With TPSS, we obtain for low quartz (silica) (remark: doubtful: it includes the strain energy of another functional's geometry) a total energy with respect to the C2/c structure of 12.08 meV/atom. With DFT (PBE), we obtain for TiO2 (titanium dioxide) [P3221] (remark: doubtful: it includes the strain energy of another functional's geometry) a total energy with respect to the C2/c structure of -10.24 meV/atom. With MACE-MPA-0 (machine-learned potential), we obtain for SbO2 (antimony tetroxide) [P42/mnm] a total energy with respect to the C2/c structure of 156.0 meV/atom. Calculations on YMn2O4 [R-3m] with SevenNet-l3i5 (machine-learned potential) yield a total energy with respect to the C2/c structure of 32.36 meV/atom. With SCAN, we obtain for AgSe [C2/c] (remark: doubtful: it includes the strain energy of another functional's geometry) a total energy with respect to the C2/c structure of -19.38 meV/atom. Calculations on NaSi (sodium silicide) [Pm-3m] with r2SCAN meta-GGA (remark: doubtful: it includes the strain energy of another functional's geometry) yield a total energy with respect to the C2/c structure of 541.8 meV/atom. Calculations on post-perovskite MgGeO3 [Cmcm] with r2SCAN meta-GGA (remark: doubtful: it includes the strain energy of another functional's geometry) yield a total energy with respect to the C2/c structure of 113.7 meV/atom. Calculations on alpha-quartz germanium dioxide with DFT (PBEsol) yield a total energy with respect to the C2/c structure of -37.79 meV/atom. With DFT (PBE), we obtain for pyrite-type nickel diarsenide [Pa-3] (remark: doubtful: it includes the strain energy of another functional's geometry) a total energy with respect to the C2/c structure of -88.64 meV/atom.